Computed values

CaCu6Al5 (Fddd, no. 70) by r²SCAN -> per-atom electron population of the occupied Cu(3d) states 9.7, centroid of the occupied Cu 3d PDOS (E_F = 0) -3.62 eV, per-atom electron population of the occupied Al(3p) states 2.7, centroid of the occupied Al 3p PDOS (E_F = 0) -3.52 eV
Ir2ZnIn4 (R-3m, no. 166) by r²SCAN -> per-atom electron population of the occupied In(5p) states 1.9, centroid of the occupied In 5p PDOS (E_F = 0) -3.54 eV